| Compound | Case | Functional | Remark | r(O-Si) [Å] | d(O–Si_ads) [Å] |
|---|---|---|---|---|---|
| dehydrated amorphous SiO2 with strained, exposed Si sites and 1.4 free OH/nm² | surface O atom (bonded to Si, and to Si of the adsorbate; 0.8 Å below the adsorbate-free surface's top heavy atom) beside reacted Si2H6 (split into H5Si2 (on O) and H (on Si)), surface coverage 0.69 nm⁻² | r2SCAN+rVV10 | one small patch, and a learned potential made the glass; the surface is metastable, as it has a lower form; other products may be lower | 1.61 | 1.65 |